DFT results

Within WC, orthorhombic molybdenum diarsenide (space group No. 36) is found to have a mean density of states in a window of roughly ±0.2 eV centred on EF of 0.205 states/eV per atom. The (110) surface of Sc4ZrAg (space group P4/mmm) (9.0 Å film) was studied in HSEsol, where its mean density of states in a window of roughly ±0.2 eV centred on EF equals 0.952 states/eV per atom.